K2SeO in P63mc, #186; LDA; E_f -1.13 eV/atom
PtWGe in P-62m, #189; SevenNet-0 (machine-learned potential); E_f 0.01 eV/atom
HfSiC2 in P3m1, #156; PET-OMAD-S (machine-learned potential); E_f -0.09 eV/atom
Co3Ir in R-3m, #166; PET-OMat-S (machine-learned potential); E_f 0.07 eV/atom
B1-MoN; BLYP; E_f -0.17 eV/atom; vs experimental value: MoN (phase not stated): formation enthalpy = -17 kcal/mol, or -0.369 eV/atom
MgHfP2 in R-3m; PBE; E_f -0.93 eV/atom
Al5InN6 in R32, #155; MACE-MPA-0+D3(BJ) (machine-learned potential); E_f -1.12 eV/atom
In2Sc3N5 in I4/mmm, #139; PBEsol (remark: doubtful: it includes the strain energy of another functional's geometry); E_f -1.17 eV/atom
RbAu4In6 in P-6m2; r2SCAN; E_f -0.33 eV/atom
Cd4Se3Te in P3m1, #156; WC (remark: doubtful: it includes the strain energy of another functional's geometry); E_f -0.48 eV/atom
Mn2SeTe, ultrathin sheet; MACE-MPA-0 (machine-learned potential) (remark: not the ground state); E_f -0.22 eV/atom
GePbCSn in P3m1, #156; rev-vdW-DF2; E_f 0.74 eV/atom